Simulation summary

At the RPBE level, a 2-atom Ir cluster on Al(111) (lowest form found, including any reaction with the surface) (remark: the same calculation in r2SCAN+rVV10 missed its lab check; it reacts with the surface, and a lower structure may well be missing) shows a per-atom dissociation energy of the supported cluster into isolated adatoms of 0.28 eV, an E_form per atom (vs. bulk metal) of 0.01 eV and an average binding energy per atom of the supported cluster, free-atom reference (positive = bound) of 6.52 eV.